DFT results

Within r2SCAN+rVV10 with HSE06 band edges, F-43m ZnS(100) on Pnma YCuS2(101), fit 2 is found to have a valence band offset ΔE$_v$ (positive if lower in YCuS$_2$) of -0.209 eV and a conduction band offset ΔE$_c$ (positive if lower in YCuS$_2$) of 0.543 eV.

RbHoO$_2$(0001) (R-3m) on BaSnO$_3$(110) (Pm-3m) was studied in r2SCAN+rVV10, where its interfacial work of separation equals 0.538 J m⁻², its shortest film–substrate distance equals 2.81 angstrom and its interface dipole (ID) equals -3.03 eV.

Within r2SCAN, BeTe(110) with a Cr overlayer is found to have an interface energy of 1.89 J m⁻².

Within r2SCAN+rVV10 with HSE06 band edges, GaP(110) (F-43m) on top of ScNiBi(110) (F-43m) is found to have a valence band offset ΔE$_v$ (positive if lower in ScNiBi) of -1.09 eV and a conduction band offset ΔE$_c$ (positive if lower in ScNiBi) of 0.915 eV.

ZrO$_2$(100) (P4$_2$/nmc) on top of ScAlO$_3$(001) (Pnma) was studied in r2SCAN+rVV10 with HSE06 band edges, where its valence band offset ΔE$_v$ (positive if lower in ScAlO$_3$) equals -0.338 eV and its conduction band offset ΔE$_c$ (positive if lower in ScAlO$_3$) equals -1.18 eV.

Within r2SCAN+rVV10, Nb$_3$Te$_4$(10-10) (P6$_3$/m) on CdTe(110) (F-43m) is found to have a shortest film–substrate distance of 2.84 angstrom and an interface dipole (ID) of -0.634 eV.

C2/c Y2SiO5(11-1) on Fddd RuAl2(001) was studied in r2SCAN+rVV10, where its interfacial work of separation equals 1.22 J m⁻², its shortest film–substrate distance equals 1.82 angstrom and its interface dipole (ID) equals -1.72 eV.

Within r2SCAN+rVV10, Cu(001) on a ZrO$_2$(101) (tetragonal zirconia type) substrate (remark: this method failed a lab check: a work of adhesion's change between two substrates) is found to have an interfacial work of separation of 1.07 J m⁻², a W$_{ad}$ (capped at 2γ_metal) of 1.07 J m⁻² and a θ$_c$ of 118 degrees. Experimentally, Cu on ZrO2 has a work of adhesion of 0.65 J/m² (liquid metal).

AlTi$_4$N$_3$(0001) (P6$_3$/mmc) on WC(11-20) (P-6m2) was studied in r2SCAN+rVV10, where its interfacial work of separation equals 6.21 J m⁻², its shortest film–substrate distance equals 2.31 angstrom and its Φ(AlTi$_4$N$_3$) − Φ(WC) equals 0.160 eV.

Pnma Bi2S3(100) on I-42d CuInSe2(110) was studied in r2SCAN+rVV10, where its interfacial work of separation equals 0.371 J m⁻², its shortest film–substrate distance equals 2.29 angstrom and its interface dipole (ID) equals -0.677 eV.

Within r2SCAN+rVV10, Fm-3m Au(111) on I-42d SiO2(101) is found to have a shortest film–substrate distance of 2.17 angstrom.

Fm-3m Ag(100) on P21/c Pd7Se2(10-1), fit 2 was studied in r2SCAN+rVV10, where its interfacial work of separation equals 2.34 J m⁻², its shortest film–substrate distance equals 2.55 angstrom and its Φ(Ag) − Φ(Pd$_7$Se$_2$) equals -0.773 eV.

a MoSSe/Mo$_{0.25}$W$_{0.75}$S$_2$ heterobilayer was studied in HSE06 with r2SCAN's spin-orbit shift, where its calculated energy gap of Mo$_{0.25}$W$_{0.75}$S$_2$ equals 2.05 eV and its calculated energy gap of MoSSe equals 1.94 eV.

CaMg$_2$As$_2$(0001) (P-3m1) on MgI$_2$(0001) (P-3m1) was studied in r2SCAN+rVV10, where its interfacial work of separation equals 0.266 J m⁻², its shortest film–substrate distance equals 3.18 angstrom and its interface dipole (ID) equals 0.696 eV.

Within r2SCAN+rVV10, MgRh$_2$O$_4$(100) (Fd-3m) on Li$_3$TaO$_4$(001) (C2/c) is found to have an interfacial work of separation of 1.79 J m⁻², a shortest film–substrate distance of 1.98 angstrom and an interface dipole (ID) of -0.0998 eV.

Within r2SCAN+rVV10, RhTe(10-10) (P6$_3$/mmc) on ScAl$_3$N$_4$(010) (Cm) [wurtzite (11-20)] (remark: this method failed a lab check: work of separation) is found to have an interfacial work of separation of 0.874 J m⁻².

ScPd$_3$(100) (Pm-3m) on W(100) (Im-3m), lattice match 3 was studied in r2SCAN+rVV10, where its interfacial work of separation equals 4.25 J m⁻², its shortest film–substrate distance equals 2.49 angstrom and its Φ(ScPd$_3$) − Φ(W) equals 0.228 eV.

Within r2SCAN+rVV10 with HSE06 band edges, P-3m1 SrMg2Sb2(0001) on P-62m SrP(10-10) is found to have a valence band offset ΔE$_v$ (positive if lower in SrP) of -0.0266 eV and a conduction band offset ΔE$_c$ (positive if lower in SrP) of 0.132 eV.

Cu$_2$SnTe$_3$(010) (Imm2) on InAs(110) (F-43m) was studied in r2SCAN+rVV10, where its shortest film–substrate distance equals 2.35 angstrom and its interface dipole (ID) equals -0.299 eV.

Within r2SCAN+rVV10, P6/mmm NbB2(11-20) on Pnma TiSi(001) is found to have an interfacial work of separation of 2.87 J m⁻², a shortest film–substrate distance of 2.14 angstrom and a Φ(NbB$_2$) − Φ(TiSi) of 0.827 eV.

Ni(111) on a B-type pentoxide-structured Ta$_2$O$_5$(110) substrate was studied in r2SCAN+rVV10, where its equilibrium interface separation d$_{eq}$ equals 1.80 angstrom.

In(110) (I4/mmm) on Tm(10-11) (P6$_3$/mmc), lattice match 3 was studied in r2SCAN+rVV10, where its interfacial work of separation equals 2.51 J m⁻², its shortest film–substrate distance equals 3.20 angstrom and its Φ(In) − Φ(Tm) equals 0.789 eV.

Within r2SCAN+rVV10, Au(110) (Fm-3m) on KLaO$_2$(0001) (R-3m), lattice match 4 is found to have a shortest film–substrate distance of 3.21 angstrom and an interface dipole (ID) of 3.21 eV.

Within r2SCAN+rVV10, SnTe(111) (Fm-3m) on Si(111) (Fd-3m), lattice match 3 is found to have a shortest film–substrate distance of 2.57 angstrom.